formula; system; theory; remark; harmonic ν(O-H) [1/cm]; oxygen–hydrogen bond length [Å]; Bader charge of H [e]
H_i in amorphous InGaZnO₄ generated with a cooling rate of 270 K/ps; q = -1, O–H group with O–In = 2.09, 2.15 Å and H···O = 1.6 Å to the next O; DFT (r2SCAN); "a learned potential made the glass; this method's wavenumbers just missed their lab check"; 2842; 1.008; 0.62
H interstitial in an amorphous Ga-Zn mixed oxide (Ga:Zn = 1:2 by moles of metal); charge +1 (hydroxyl), O–Ga bond length 1.88 Å, O–Zn 1.98 and 2.24 Å, H to next O 1.7 Å; DFT (r2SCAN); "a learned potential made the glass; this method's wavenumbers just missed their lab check"; 2987; 1.003; 0.63
interstitial H in amorphous Ga2O3; charge +1, as a hydroxyl whose O is bonded to Ga at 1.90 Å, Ga at 2.10 Å, with the next O 2.39 Å from H; DFT (r2SCAN); "a learned potential made the glass; this method's wavenumbers just missed their lab check"; 3622; 0.973; 0.60
H interstitial in an amorphous Ga-Zn mixed oxide (Ga:Zn = 1:1 by moles of metal); -1 charge state, OH with O bonded to Zn×3 (1.99/2.01/2.18 Å), d(H···O) = 1.64 Å to the next O; DFT (r2SCAN); "a learned potential made the glass; this method's wavenumbers just missed their lab check"; 3158; 0.992; 0.61
H interstitial in amorphous In-Ga-Zn-O (In:Ga:Zn = 1:3:6); -1 charge state, Zn–OH–Ga hydroxyl, d(Zn–O) = 2.01 Å, d(Ga–O) = 2.06 Å, d(H···O) = 2.14 Å to the next O; DFT (r2SCAN); "a learned potential made the glass; this method's wavenumbers just missed their lab check"; 3696; 0.967; 0.56
interstitial H in amorphous In-Ga oxide (In:Ga = 1:2); charge -1, as a hydroxyl whose O is bonded to Ga at 1.81 Å, Ga at 2.06 Å, with the next O 1.86 Å from H; DFT (r2SCAN); "a learned potential made the glass; this method's wavenumbers just missed their lab check"; 3401; 0.981; 0.63
H interstitial in amorphous In-Ga-Zn-O (In:Ga:Zn = 2:1:3); +1 charge state, Ga–OH–Zn hydroxyl, d(Ga–O) = 2.02 Å, d(Zn–O) = 2.08 Å, d(H···O) = 1.84 Å to the next O; DFT (r2SCAN); "a learned potential made the glass; this method's wavenumbers just missed their lab check"; 3288; 0.987; 0.59
H interstitial in amorphous In-Ga-Zn-O (In:Ga:Zn = 2:3:1); q = +1, O–H group with O–Ga = 1.88, 1.95 Å and H···O = 1.53 Å to the next O; DFT (r2SCAN); "a learned potential made the glass; this method's wavenumbers just missed their lab check"; 2813; 1.011; 0.63
interstitial H in amorphous Ga-Zn oxide (Ga:Zn = 5:1); charge -1, as a hydroxyl whose O is bonded to Ga at 1.88 Å, Zn at 2.20 Å, with the next O 2.08 Å from H; DFT (r2SCAN); "a learned potential made the glass; this method's wavenumbers just missed their lab check"; 3751; 0.964; 0.59
H interstitial in an amorphous In-W mixed oxide (In:W = 14:1 by moles of metal); +1 charge state, OH with O bonded to In×3 (2.14/2.33/2.33 Å), d(H···O) = 1.7 Å to the next O; DFT (r2SCAN); "a learned potential made the glass; this method's wavenumbers just missed their lab check"; 3108; 0.994; 0.61
interstitial H in amorphous In-Ga-Zn oxide (In:Ga:Zn = 5:1:6); charge +1, as a hydroxyl whose O is bonded to In at 2.19 Å, In at 2.19 Å, In at 2.25 Å, with the next O 2.35 Å from H; DFT (r2SCAN); "a learned potential made the glass; this method's wavenumbers just missed their lab check"; 3704; 0.969; 0.59
H interstitial in an amorphous In-W mixed oxide (In:W = 5:1 by moles of metal); charge +1, hydroxyl O bonded to In at 2.16 and 2.17 Å and W at 2.25 Å, next O at 1.72 Å from H; DFT (r2SCAN); "a learned potential made the glass; this method's wavenumbers just missed their lab check"; 3216; 0.989; 0.63